Crystal  Symmetry  Theory  Remark  Enthalpy of mixing ΔH_mix from the P3m1 end members GaAlP2 and GaAlSb2 [meV/atom]
Ga2Al2SbP3  P3m1  LAK  doubtful: it includes the strain energy of another functional's geometry  99.64